Calculated properties

According to r²SCAN, the (001) surface of SrV4O8 (C2/m) (terminated by half a plane of Sr, with 4 O beneath) has a surface formation energy of 0.74 J/m2. At the r²SCAN level, the (102) surface of MgGa2SiAs4 (I-42m) (MgGa2SiAs4-terminated, with MgGa2SiAs4 beneath) shows a surface formation energy of 0.72 J/m2. According to r²SCAN, the (112) surface of Ba2Ag3AlSn4 (P-4m2) (AgSn-terminated, with Ba2AgAlSn2 beneath) has a surface formation energy of 0.64 J/m2. According to r²SCAN, the (20-1) surface of Cu2HfTe3 (C2/m) (Te-terminated, with Te and Hf beneath) has a surface formation energy of 0.18 J/m2. At the r²SCAN+U level, the (100) surface of K2Ni(H2P2O7)2·2H2O (P-1) (terminated by H (out of HO), with O (out of HO) and K beneath) shows a surface formation energy of 0.20 J/m2. At the r²SCAN level, the (001) surface of Ti2Ge3Si (Pmma) (Ge-terminated, with Ti, pattern: 1 of 2 that end so beneath) shows a surface formation energy of 1.21 J/m2. According to r²SCAN+rVV10, the (021) surface of Ba3O (Cmme) (Ba-terminated, with Ba and Ba beneath) has a surface formation energy of 0.31 J/m2. According to r²SCAN, the (001) surface of TiIrP (Pnma) (Ir-terminated, with P beneath) has a surface formation energy of 2.28 J/m2. According to r²SCAN, the (110) surface of pyrite FeS2 (Pa-3) (ending in S over Fe2S2) has a surface formation energy of 1.62 J/m2. At the r²SCAN level, the (10-10) surface of 8H-zinc(II) sulfide (terminated by half a plane of Zn2S2, with Zn3S3 beneath) shows a surface formation energy of 0.89 J/m2. At the r²SCAN level, the (010) surface of dicobalt nitride (Pnnm) (terminated by half a plane of N, with Co beneath) shows a surface formation energy of 1.60 J/m2. At the r²SCAN level, the (0001) surface of chromium(III) nitride (P-6m2) (terminated by half a plane of N, with Cr beneath) shows a surface formation energy of 2.50 J/m2. At the r²SCAN level, the (0001) surface of Mn3C2 (R-3c) (C-terminated, with 3 Mn beneath) shows a surface formation energy of 2.28 J/m2. According to r²SCAN+rVV10, the (111) surface of Ba3SiI2 (Fddd) (Ba-terminated, with I beneath) has a surface formation energy of 0.49 J/m2. At the r²SCAN level, the (001) surface of Li4NbO4 (I4/m) (Li4NbO4-terminated, with Li4NbO4 beneath) shows a surface formation energy of 0.60 J/m2. At the r²SCAN level, the (010) surface of Au3SnP7 (P2_1/m) (terminated by half a plane of AuSnP, with Au beneath) shows a surface formation energy of 0.70 J/m2. According to r²SCAN+rVV10, the (100) surface of rock-salt SnSe (Fm-3m) (ending in SnSe over SnSe) has a surface formation energy of 0.33 J/m2. According to r²SCAN+rVV10, the (100) surface of Hg3Te2Br2 (I2_13) (terminated by half a plane of Br, with half a plane of Hg, half a plane of Br and Hg beneath) has a surface formation energy of 0.36 J/m2. According to r²SCAN, the (110) surface of PuIn3 (Pm-3m) (terminated by half a plane of In, with PuIn beneath) has a surface formation energy of 1.03 J/m2. According to r²SCAN+U, the (11-20) surface of NiInGaF6 (P312) (F-terminated, with F beneath) has a surface formation energy of 0.54 J/m2. According to r²SCAN+rVV10, the (210) surface of InAlCl4 (Pnma) (Cl-terminated, with Cl and Cl beneath) has a surface formation energy of 0.14 J/m2. At the r²SCAN level, the (114) surface of Ta6MoPt (I4/mmm) (Ta6MoPt-terminated, with Ta6MoPt beneath) shows a surface formation energy of 2.68 J/m2. At the r²SCAN level, the (011) surface of K3GeO3(NH2) (P-1) (ending in H over K) shows a surface formation energy of 0.30 J/m2. According to r²SCAN, the (111) surface of cubic Ag2O (Pn-3m) (ending in O over 4 Ag) has a surface formation energy of 0.54 J/m2.